Formula & Space group & Case & Functional & Remark & Result \\
\hline
La3Pt4Ge4 & Immm & neutral La vacancy (12-fold site), 33-atom cell, from the pure elements & DFT (PBEsol) & - & defect formation enthalpy ΔHf 4.6 eV \\
Ag6AsPSe8 & Pm & - & PET-MAD-S 1.6 (machine-learned potential) & - & Voigt–Reuss–Hill shear modulus 12.31 GPa; modulus of elasticity (Hill average) 33.46 GPa; max. Γ phonon freq. (computed cell) 390.0 cm^-1; mixing energy relative to Ag3PSe4 and Ag3AsSe4 in the Pmn21 structure 1.398 meV/atom; νH 0.359; polycrystalline longitudinal sound velocity 3.104 km/s \\
tetragonal MnNiCu2 & I4/mmm, #139 & (100) surface, 7.0 Å thick film & HSE12s & - & theoretical band gap 0.0 eV \\
rhombohedral GeBiGaTe4 & R3m, #160 & 2D form, number of layers: 2 & rev-vdW-DF2 & doubtful & work function Φ 4.9 eV \\